Computed values

At the r²SCAN+rVV10 level, ordered Sn2Se2.5S0.5 [C2/m, #12] shows an elastic stiffness constant C44 of 20.0 GPa, an elastic stiffness constant C55 of 13.1 GPa, an elastic stiffness constant C66 of 23.3 GPa, an elastic stiffness constant C15 of -6.4 GPa, an elastic stiffness constant C25 of -8.1 GPa and an elastic stiffness constant C35 of -9.0 GPa.

According to DFT (r2SCAN), Ba2(O2)F2 [C2/m, #12] has an elastic stiffness constant C44 of 28.0 GPa, an elastic stiffness constant C55 of 36.9 GPa, an elastic stiffness constant C66 of 30.7 GPa, an elastic stiffness constant C15 of -5.7 GPa, an elastic stiffness constant C25 of 3.9 GPa and an elastic stiffness constant C35 of 3.5 GPa.

According to DFT (r2SCAN), HfGaSi [Cmcm] has an elastic stiffness constant C44 of 83.5 GPa, an elastic stiffness constant C55 of 139 GPa and an elastic stiffness constant C66 of 95.0 GPa.

According to DFT (r2SCAN), intermetallic Ta5Mo4Cr [P4/mmm, #123] has an elastic stiffness constant C11 of 375 GPa, an elastic stiffness constant C12 of 141 GPa, an elastic stiffness constant C13 of 151 GPa, an elastic stiffness constant C33 of 372 GPa, an elastic stiffness constant C44 of 57.9 GPa and an elastic stiffness constant C66 of 63.3 GPa.

At the DFT (r2SCAN) level, sulvanite Cu3NbS4 [P-43m] shows an elastic stiffness constant C11 of 100 GPa, an elastic stiffness constant C12 of 14.6 GPa and an elastic stiffness constant C44 of 20.4 GPa.

According to r²SCAN+rVV10, Sr3BiN [Pm-3m] has an elastic stiffness constant C11 of 107 GPa, an elastic stiffness constant C12 of 20.5 GPa and an elastic stiffness constant C44 of 40.5 GPa.

According to DFT (r2SCAN), Sr2Pd4Ge3As [P-4m2, #115] has an elastic stiffness constant C11 of 141 GPa, an elastic stiffness constant C12 of 52.6 GPa, an elastic stiffness constant C13 of 81.9 GPa, an elastic stiffness constant C33 of 126 GPa, an elastic stiffness constant C44 of 36.9 GPa and an elastic stiffness constant C66 of 19.2 GPa.

According to DFT (r2SCAN), YbMnGe (ytterbium manganese germanide) [Pnma, #62] has an elastic stiffness constant C44 of 64.4 GPa, an elastic stiffness constant C55 of 43.9 GPa and an elastic stiffness constant C66 of 57.9 GPa.

According to r²SCAN+rVV10, C14H12MnN2O4S [P-1, #2] has an elastic stiffness constant C45 of 3.8 GPa, an elastic stiffness constant C46 of -0.8 GPa and an elastic stiffness constant C56 of -0.2 GPa.

At the DFT (r2SCAN) level, La2Ru2Si2C [C2/m, #12] shows an elastic stiffness constant C46 of 1.7 GPa.

According to r²SCAN+rVV10, BaSr2As4 [Fdd2] has an elastic stiffness constant C11 of 64.2 GPa, an elastic stiffness constant C12 of 28.4 GPa, an elastic stiffness constant C13 of 19.1 GPa, an elastic stiffness constant C22 of 81.9 GPa, an elastic stiffness constant C23 of 23.5 GPa and an elastic stiffness constant C33 of 73.7 GPa.

At the r²SCAN+rVV10 level, C18H22N2O6 [C2] shows an elastic stiffness constant C46 of -0.8 GPa.

At the DFT (r2SCAN) level, intermetallic Zr2RuPdBi2 [I-42d, #122] shows an elastic stiffness constant C11 of 195 GPa, an elastic stiffness constant C12 of 90.3 GPa, an elastic stiffness constant C13 of 90.7 GPa, an elastic stiffness constant C33 of 200 GPa, an elastic stiffness constant C44 of 52.4 GPa and an elastic stiffness constant C66 of 49.5 GPa.

According to r²SCAN+U, Ba3Cr2NbO9 [P-3m1] has an elastic stiffness constant C11 of 323 GPa, an elastic stiffness constant C12 of 101 GPa, an elastic stiffness constant C13 of 89.2 GPa, an elastic stiffness constant C33 of 338 GPa, an elastic stiffness constant C44 of 98.3 GPa and an elastic stiffness constant C14 of 15.5 GPa.

According to DFT (r2SCAN), intermetallic Y2RhIrAl4 [Amm2, #38] has an elastic stiffness constant C11 of 148 GPa, an elastic stiffness constant C12 of 97.8 GPa, an elastic stiffness constant C13 of 59.5 GPa, an elastic stiffness constant C22 of 188 GPa, an elastic stiffness constant C23 of 70.9 GPa and an elastic stiffness constant C33 of 122 GPa.

According to DFT (r2SCAN), Sc2FeGe2 (scandium iron germanide) [C2/m, #12] has an elastic stiffness constant C44 of 61.1 GPa, an elastic stiffness constant C55 of 62.4 GPa, an elastic stiffness constant C66 of 75.1 GPa, an elastic stiffness constant C15 of -1.4 GPa, an elastic stiffness constant C25 of 2.7 GPa and an elastic stiffness constant C35 of 8.3 GPa.